Calculated properties

MnSc2Se4 [Fd-3m], (310) slab | r2SCAN meta-GGA | surface energy γ: 0.63 J m-2
Ti [Im-3m], (100) surface | r2SCAN meta-GGA | surface energy γ: 1.69 J m-2; vs experimental value: Ti (Im-3m): mean surface energy 1.7 J/m² (high temperature, near melting point)
B2 IrAl [Pm-3m], (110) surface | r2SCAN meta-GGA | surface energy γ: 1.98 J m-2
MgV47N24 [Cm], (021) slab | DFT (PBEsol) | surface energy γ: 2.94 J m-2